Ga<sub>2</sub>O<sub>3</sub> in the amorphous state, H atom (neighbours Ga at 1.52 Å (which has 3 O); nearest O at 2.53 and 2.55 Å) at an O vacancy holding one H (charge -1; as H on metal; the missing O was bonded to 3 Ga; nearest metals Ga at 1.6 Å, Ga at 1.9 Å, Ga at 2.1 Å, Ga at 3.2 Å and Ga at 3.4 Å) | HSE06 on r2SCAN geometries (remark: such values missed their lab check, which had only other elements; a learned potential made the glass; metals trap two of the electrons) | C_Q(²H): 0.083 MHz | asymmetry parameter η of the electric field gradient tensor: 0.03
amorphous In2O3, H atom (neighbours In at 1.81 Å (which has 5 O), In at 2.02 Å (5 O); nearest O at 2.37 and 2.48 Å) at interstitial H (charge -1; as H on metal; nearest metals In at 1.8 Å, In at 2.0 Å, In at 2.9 Å, In at 3.1 Å and In at 3.1 Å) | HSE06 on r2SCAN geometries (remark: such values missed their lab check, which had only other elements; a learned potential made the glass; usually not the lowest form at this charge; includes a lasting rearrangement of the glass) | C_Q(²H): 0.042 MHz | asymmetry parameter η of the electric field gradient tensor: 0.55
amorphous indium-gallium oxide (3:1 In:Ga), H atom (neighbours Ga at 1.56 Å (which has 3 O), In at 2.30 Å (5 O); nearest O at 2.67 and 2.69 Å) at an O vacancy holding one H (charge -1; as H on metal; the missing O was bonded to 2 In and 2 Ga; nearest metals Ga at 1.8 Å, In at 2.3 Å, In at 2.6 Å, Ga at 3.4 Å and Ga at 3.5 Å) | r2SCAN (remark: such values missed their lab check, which had only other elements; a learned potential made the glass; the structure isn't a minimum in HSE06; it may ionize in a larger cell; metals trap two of the electrons, and in HSE06 such forms are almost never as stable as charge +1; includes a lasting rearrangement of the glass) | C_Q(²H): 0.080 MHz | asymmetry parameter η of the electric field gradient tensor: 0.16
amorphous 1:3:6 indium-gallium-zinc oxide, H atom (of a hydroxyl; nearest O at 0.971 and 2.60 Å; its O has Ga at 1.93 Å (which has 4 O), Zn at 2.09 Å (4 O)) at interstitial H (charge +1; as a hydroxyl; nearest metals Ga at 2.5 Å, Zn at 2.6 Å, In at 3.0 Å, Zn at 3.0 Å and Zn at 3.1 Å) | HSE06 on r2SCAN geometries (remark: such values missed their lab check, which had only other elements; a learned potential made the glass) | C_Q(²H): 0.289 MHz | asymmetry parameter η of the electric field gradient tensor: 0.04
amorphous 3:2:1 indium-gallium-zinc oxide, H atom (of a hydroxyl; nearest O at 0.974 and 2.04 Å; its O has Ga at 2.04 Å (which has 5 O), Zn at 2.19 Å (5 O), In at 2.21 Å (7 O)) at interstitial H (charge +1; as a hydroxyl; nearest metals Zn at 2.3 Å, Ga at 2.4 Å, In at 2.6 Å, Ga at 3.0 Å and In at 3.0 Å) | LAK on r2SCAN geometries (remark: such values missed their lab check, which had only other elements; a learned potential made the glass) | C_Q(²H): 0.270 MHz | asymmetry parameter η of the electric field gradient tensor: 0.06
amorphous In-Zn oxide (In:Zn = 1:3), H atom (neighbours Zn at 1.66 Å (which has 3 O), In at 2.01 Å (3 O); nearest O at 2.53 and 2.56 Å) at an O vacancy holding one H (charge -1; as H on metal; the missing O was bonded to 1 In and 3 Zn; nearest metals In at 1.5 Å, Zn at 1.8 Å, Zn at 1.9 Å, Zn at 2.2 Å and In at 3.3 Å) | LAK on r2SCAN geometries (remark: such values missed their lab check, which had only other elements; a learned potential made the glass; it may ionize in a larger cell; metals trap two of the electrons, and in HSE06 such forms are almost never as stable as charge +1) | C_Q(²H): 0.055 MHz | asymmetry parameter η of the electric field gradient tensor: 0.25
amorphous indium-zinc oxide (1:2 In:Zn), H atom (neighbours In at 1.84 Å (which has 5 O), In at 2.00 Å (4 O); nearest O at 2.65 and 2.71 Å) at an O vacancy holding two H (charge 0; as two H on metals; the missing O was bonded to 2 In and 2 Zn; nearest metals Zn at 1.9 Å, In at 2.4 Å, Zn at 2.6 Å, In at 2.8 Å and Zn at 3.0 Å) | LAK on r2SCAN geometries (remark: such values missed their lab check, which had only other elements; a learned potential made the glass) | C_Q(²H): 0.066 MHz | asymmetry parameter η of the electric field gradient tensor: 0.12
amorphous In-Ga-Zn oxide (In:Ga:Zn = 1:2:1), H atom (of a hydroxyl; nearest O at 0.971 and 2.40 Å; its O has In at 2.17 Å (which has 5 O), In at 2.26 Å (6 O), Zn at 2.26 Å (5 O)) at interstitial H (charge +1; as a hydroxyl; nearest metals In at 2.6 Å, Zn at 2.7 Å, In at 2.8 Å, Zn at 2.9 Å and In at 3.0 Å) | LAK on r2SCAN geometries (remark: such values missed their lab check, which had only other elements; a learned potential made the glass) | C_Q(²H): 0.285 MHz | asymmetry parameter η of the electric field gradient tensor: 0.04